Simulation summary

Within r2SCAN+rVV10, Ba1 La5 Sb6 (C2/m) is found to have a N(EF) of 0.48 per eV per atom.
Rh6 Sn23 Y7 (P-3m1) was studied in r2SCAN, where its N(EF) equals 0.20 per eV per atom.
ordered CaGa1.5Al0.5 (Fmmm) was studied in r2SCAN, where its N(EF) equals 0.46 per eV per atom.
Al2 Cr1 Ir1 (Fm-3m) was studied in r2SCAN, where its N(EF) equals 0.33 per eV per atom.
Ag3MnBr6Cl2 (C2/m) was studied in r2SCAN+U+rVV10, where its N(EF) equals 0.59 per eV per atom.
Nb1 Pd3 Zr4 (P4/mmm) was studied in r2SCAN, where its N(EF) equals 0.92 per eV per atom.
Within r2SCAN, Cu1 In4 Pt2 (R-3m) is found to have a N(EF) of 0.41 per eV per atom.
Within r2SCAN, Ba1 Ca9 Sr2 (P4/mmm) is found to have a N(EF) of 1.02 per eV per atom.
Within r2SCAN, Ag2 Ga3 (C2/c) is found to have a N(EF) of 0.30 per eV per atom.
Within r2SCAN, Ba6 N6 O1 Os2 (R-3) is found to have a N(EF) of 0.26 per eV per atom.
Within r2SCAN, Sn1 Ti4 Zn3 (Pmma) is found to have a N(EF) of 0.46 per eV per atom.
Ca2 Ga5 Ge1 (Cmcm) was studied in r2SCAN, where its N(EF) equals 0.27 per eV per atom.
In1 Nb6 Sn1 (Amm2) was studied in r2SCAN, where its N(EF) equals 0.72 per eV per atom.
Within r2SCAN, Al1 Ca1 Cu2 Ga1 (Imm2) is found to have a N(EF) of 0.45 per eV per atom.
Within r2SCAN, Dy2 Mg1 Si2 (P4/mbm) is found to have a N(EF) of 0.29 per eV per atom.
Within r2SCAN, In1 O1 Y2 Zr1 (P4/mmm) is found to have a N(EF) of 0.50 per eV per atom.